Simulation summary

| Formula | Space group | System | experiment | Theory | Remark | Result |
|---|---|---|---|---|---|---|
| HfZrSnSe₆ | No. 149 | 2D form, N = 2 layers | - | PET-OMat-S+D3(BJ) (machine-learned potential) | - | energy of cleavage 0.4 J m⁻² |
| TiVO₄ | No. 119 | (100)-oriented surface, d_slab = 3.8 Å | - | GGA-PBE | - | surface energy γ 0.4 J m⁻² |
| Sc2Ge2S5 | P-3m1 | sheet, 1 layer | - | rev-vdW-DF2 | - | ΔE_f -1.2 eV atom⁻¹ |
| In₂NP | No. 156 | (11-20)-oriented surface, d_slab = 7.8 Å | - | HSE06 hybrid DFT | - | calculated E_g^dir 1.227 eV |
| β-GaS | P63/mmc | P substituting for S, 1 in 16 | - | SevenNet-0+D3(BJ) (machine-learned potential) | - | ΔE_sub 1.5 eV |
| B82-Zr₂Al | No. 194 | (11-20)-oriented surface, d_slab = 4.9 Å | bulk Zr2Al (phase not stated): band gap 0 eV (metallic, no gap) | GGA-PBE | - | calculated band gap 0.0 eV |
| fluorite-type LuH₂ | - | - | - | r2SCAN meta-GGA | - | DOS near E_F (about ±0.4 eV) 0.182 states/eV per atom |
| In₃GaSe₃S | No. 8 | - | - | r²SCAN+D4 | doubtful: it includes the strain energy of another functional's geometry | ΔE_f -0.7 eV atom⁻¹ |
| ordered Si₁.₅Ge₀.₅C | No. 44 | - | - | PET-OMAD-S (machine-learned potential) | - | incompressibility 152 GPa |
| Fe₆PtNi | No. 187 | - | - | GGA-PBEsol | doubtful: it relaxed to a cell whose proportions differ from the given one's by over 8% | average volume per atom 11 Å3/atom |
| HfMoAs₄ | No. 8 | (010)-oriented surface, d_slab = 10.1 Å | - | PET-OMAD-S (machine-learned potential) | - | surface energy γ 1.5 J m⁻² |
| ordered Ga₀.₇₅Al₀.₂₅N | No. 156 | (11-20)-oriented surface, d_slab = 6.3 Å | - | GGA-PBEsol | - | CBM depth below vacuum 3.9 eV |
| Li₂Ga₂Se₃S | No. 8 | (010)-oriented surface, d_slab = 7.9 Å | - | GGA-PBEsol | - | mean nearest-neighbour distance 2.349 Å; height difference between the highest and lowest nuclei in the film 7.155 Å; minimum distance between any two atoms 2.262 Å |
| Li₂AgSb | No. 63 | substitutional tellurium on the antimony site (Te_Sb), site fraction 1/8 | - | WC | - | calculated maximum gap around the Fermi energy 0.213 eV; calculated occupied-unoccupied gap 0.000 eV |
| InGaSbBi | No. 160 | (11-20)-oriented surface, d_slab = 6.8 Å | - | GGA-PBEsol | - | DOS near E_F (about ±0.2 eV) 0.118 states/eV per atom |
| Sc₃Ta₃Ga₂N₂ | No. 38 | - | - | PET-OMAD-S (machine-learned potential) | - | Debye temperature from elastic wave velocities 384.1 K |